According to PBE, BiP (space group P-6m2) has an enthalpy of formation of 0.26 eV atom⁻¹.
According to PBE, Ge₇C (space group P3m1, #156) (remark: doubtful: it includes the strain energy of another functional's geometry) has an enthalpy of formation of 0.37 eV atom⁻¹.
According to rev-vdW-DF2, ordered Sn₀.₅Ge₀.₅S (space group Pmc2₁, #26) has an enthalpy of formation of -0.50 eV atom⁻¹.
According to PBE+D3(BJ), Ag2InAlSe4 (space group Aem2) (remark: doubtful: it includes the strain energy of another functional's geometry) has an enthalpy of formation of -0.42 eV atom⁻¹.
According to PW91, ordered Cd₀.₂₅Zn₀.₇₅Se (space group Amm2, #38) has an enthalpy of formation of -0.65 eV atom⁻¹.
At the SevenNet-0 (machine-learned potential) level, MnPtNi₆ (space group Fm3̄m, #225) shows an enthalpy of formation of -0.06 eV atom⁻¹.
According to MACE-MPA-0 (machine-learned potential), Ca₂CdGeO₅ (space group Pmm2, #25) has an enthalpy of formation of -2.14 eV atom⁻¹.
At the r2SCAN+rVV10 level, ScFeO₃ (space group R3c, #161) (remark: doubtful: it includes the strain energy of another functional's geometry) shows an enthalpy of formation of -2.64 eV atom⁻¹.
According to PBE, Pb₂LaNbO₆ (space group Pmm2, #25) (remark: doubtful: it includes the strain energy of another functional's geometry) has an enthalpy of formation of -2.16 eV atom⁻¹.
At the r²SCAN level, La₂CuTiS₆ (space group Fm3̄m, #225) (remark: doubtful: it includes the strain energy of another functional's geometry) shows an enthalpy of formation of -1.51 eV atom⁻¹.
At the TPSS level, ordered InTe₀.₅Se₀.₅ (space group R3m, #160) (remark: doubtful: it includes the strain energy of another functional's geometry) shows an enthalpy of formation of -0.38 eV atom⁻¹.
At the PET-OMat-S (machine-learned potential) level, Fe₄Ni (space group I4/mmm, #139) shows an enthalpy of formation of 0.03 eV atom⁻¹.
According to r2SCAN+D3(BJ), ordered Cd₀.₅Zn₀.₅Se (space group P4̄m2, #115) has an enthalpy of formation of -0.77 eV atom⁻¹.
According to r2SCAN+rVV10, NbCoCu (space group Imma, #74) (remark: doubtful: it includes the strain energy of another functional's geometry) has an enthalpy of formation of 0.02 eV atom⁻¹.
At the PBEsol level, PbSi₇C₈ (space group P3m1, #156) shows an enthalpy of formation of 0.06 eV atom⁻¹.
According to revPBE, WC-type tantalum nitride has an enthalpy of formation of -1.01 eV atom⁻¹. Experimentally, TaN (B35 type, P6/mmm) has a formation enthalpy of -59 kcal/mol (298 K).
According to PBE, mercury(II) phosphide (space group Pn3̄m, #224) has an enthalpy of formation of 0.46 eV atom⁻¹.
At the WC level, KLaHf₂Se₆ (space group P4/mmm, #123) (remark: doubtful: it includes the strain energy of another functional's geometry) shows an enthalpy of formation of -1.34 eV atom⁻¹.
According to PBE, Sm₂Cr₁₇C₃ (space group R3̄m, #166) has an enthalpy of formation of 0.04 eV atom⁻¹.
According to LDA, ScSe (space group P63mc) (remark: doubtful: it includes the strain energy of another functional's geometry) has an enthalpy of formation of -1.21 eV atom⁻¹.
At the PBE level, Al₃P₂As (space group P3m1, #156) shows an enthalpy of formation of -0.61 eV atom⁻¹.
At the PBEsol level, La2Ag4MgCd (space group P4/mmm) shows an enthalpy of formation of -0.25 eV atom⁻¹.
At the PET-OMat-S (machine-learned potential) level, MnFeP₂ (space group Cm, #8) shows an enthalpy of formation of -0.63 eV atom⁻¹.
According to PBE, ordered Hg₀.₇₅Zn₀.₂₅S₀.₂₅Se₀.₇₅ (space group R3m, #160) has an enthalpy of formation of -0.32 eV atom⁻¹.
According to PBE, Ba₂RuSnO₆ (space group P4/mmm, #123) (remark: not the ground state) has an enthalpy of formation of -1.93 eV atom⁻¹.
According to MACE-MPA-0 (machine-learned potential), ScSbO₃ (space group R3m, #160) has an enthalpy of formation of -2.55 eV atom⁻¹.
According to PET-OMAD-S+D3(BJ) (machine-learned potential), ZrPtS4 (space group P2/m) has an enthalpy of formation of -1.01 eV atom⁻¹.
At the PBEsol level, GeGaSb₃Te₇ (space group P3m1, #156) (remark: doubtful: it includes the strain energy of another functional's geometry) shows an enthalpy of formation of -0.14 eV atom⁻¹.
At the PET-OMat-S+D3(BJ) (machine-learned potential) level, Ag₂BiAsS₄ (space group C2/m, #12) shows an enthalpy of formation of -0.23 eV atom⁻¹.
According to PBE+U, Rb2Cr4O9 (space group P42/m) has an enthalpy of formation of -1.94 eV atom⁻¹.
According to PBEsol, GeHfO4 (space group P-421m) has an enthalpy of formation of -2.63 eV atom⁻¹.
According to r²SCAN, AgInSeS (space group I2₁2₁2₁, #24) has an enthalpy of formation of -0.55 eV atom⁻¹.